Within AK13, PZO (PbZrO3) (Amm2, #38) is found to have a calculated band gap of 3.93 eV.